Computed values

r2SCAN+rVV10 gives TlBi3Te2I6 [R-3m] a calculated min. direct gap of 1.74 eV.

HSE06 predicts that strontium tellurite (SrTeO3) [C2/c] has a calculated min. direct gap of 4.28 eV, a mass per unit volume of 4.61 g cm⁻³ and a ΔE vs. competing phases of -14 meV/atom. As measured, SrTeO3 (phase not stated) has a density of 4.82 g/cm³.

HSE06 gives ilmenite-type potassium metaantimonate a calculated min. direct gap of 4.84 eV.

HSE06 predicts that Dy9S8F11 [C2/m] (remark: 4f levels left out) has a calculated min. direct gap of 2.20 eV.

HSE06 gives TlBiO2 [Pm] a calculated min. direct gap of 1.73 eV.

HSE06 predicts that cinnabar (mercury sulfide) [P3_121] has a calculated min. direct gap of 2.26 eV. As measured, it has a band gap of 2.0 eV (red form).

r2SCAN predicts that thulium niobate (TmNbO4) [C2/c] (remark: 4f levels left out) has a calculated min. direct gap of 4.29 eV.

HSE06 predicts that PtGa2V2Te7 [P63/mmc] has a calculated min. direct gap of 0.78 eV.